Q: What does r2SCAN+rVV10 give for C14H15NO3S in P21?
A: The N 2p orbital occupancy per atom is 3.9, the barycentre of the filled part of the N 2p band referenced to the valence band edge Ev is -5.67 eV, the S 3p orbital occupancy per atom is 1.5 and the barycentre of the filled part of the S 3p band referenced to the valence band edge Ev is -7.95 eV.

Q: What does r2SCAN+rVV10 give for C6H9IS3 in #2?
A: The C 2p orbital occupancy per atom is 3.1, the H 1s orbital occupancy per atom is 0.6, the barycentre of the filled part of the H 1s band referenced to the valence band edge Ev is -5.51 eV, the S 3p orbital occupancy per atom is 4.0, the I 5p orbital occupancy per atom is 5.7 and the barycentre of the filled part of the I 5p band referenced to the valence band edge Ev is -0.14 eV.

Task: estimate the r2SCAN meta-GGA result for Tl2Pd3(P2O7)2 in Imma.
Answer: P 3p orbital occupancy per atom 1.1, barycentre of the filled part of the P 3p band referenced to the valence band edge Ev -6.51 eV, O 2p orbital occupancy per atom 5.0 and barycentre of the filled part of the O 2p band referenced to the valence band edge Ev -4.26 eV

Q: What does r2SCAN meta-GGA give for Cs1 Mn1 O4 in #62?
A: The Cs 5p orbital occupancy per atom is 5.9, the barycentre of the filled part of the Cs 5p band referenced to the valence band edge Ev is -5.08 eV, the Mn 3d orbital occupancy per atom is 4.7, the barycentre of the filled part of the Mn 3d band referenced to the valence band edge Ev is -3.91 eV, the O 2p orbital occupancy per atom is 4.6 and the barycentre of the filled part of the O 2p band referenced to the valence band edge Ev is -1.80 eV.